Calculated properties

crystal; functional; remark; electronic dielectric constant; static dielectric constant
amorphous 51ZrO₂-39TiO₂-10HfO₂ (mol%); r2SCAN+rVV10; a learned potential made the glass; 5.04; 25.9
amorphous 83In₂O₃-5.7Al₂O₃-11.3SiO₂ (mol%); r2SCAN+rVV10; a learned potential made the glass; 4.28; 14.7
amorphous 30.8Al₂O₃-46.2SnO₂-15.4In₂O₃-7.7Ga₂O₃ (mol%); r2SCAN+rVV10; a learned potential made the glass; 3.66; 12.4
amorphous 83.5In₂O₃-16.5HfO₂ (mol%); r2SCAN+rVV10; a learned potential made the glass; 4.52; 18.5
amorphous 86Y₂O₃·8La₂O₃·6Al₂O₃; r2SCAN+rVV10; a learned potential made the glass; 3.93; 18.8
amorphous 40Ta₂O₅-26.7SiO₂-25.2HfO₂-8.1Al₂O₃ (mol%); r2SCAN+rVV10; a learned potential made the glass; 3.68; 13.5
amorphous 43.4Al₂O₃-45TiO₂-11.6Sc₂O₃ (mol%); r2SCAN+rVV10; a learned potential made the glass; 3.78; 15.1
amorphous Ge₃₉Si₁₁S₅₀; r2SCAN+rVV10; a learned potential made the glass; 9.14; 15.2
amorphous 50.4Al₂O₃-49.6SiO₂ (mol%); r2SCAN+rVV10; a learned potential made the glass; 2.59; 6.65
amorphous Hf₀.₄₆Al₀.₄₄La₀.₀₅Si₀.₀₅O₁.₆₂₇N₀.₀₈₆; r2SCAN+rVV10; a learned potential made the glass; 3.74; 16.0
amorphous 54ZrO₂-35SiO₂-11HfO₂ (mol%); r2SCAN+rVV10; a learned potential made the glass; 3.79; 16.8
amorphous 48.6ZrO₂-40.9HfO₂-10.5Ta₂O₅ (mol%); r2SCAN+rVV10; a learned potential made the glass; 4.56; 22.3
amorphous 61.1SnO₂-24.3Al₂O₃-14.6In₂O₃ (mol%); r2SCAN+rVV10; a learned potential made the glass; 3.75; 12.8
amorphous Ga₃₀Si₁₁Te₅₉; r2SCAN+rVV10; a learned potential made the glass; 9.78; 13.7
amorphous 51.5In₂O₃·48.5SnO₂; r2SCAN+rVV10; a learned potential made the glass; 4.44; 15.7
amorphous Si56Ca44 oxynitride with 18% N; r2SCAN+rVV10; a learned potential made the glass; 2.92; 9.45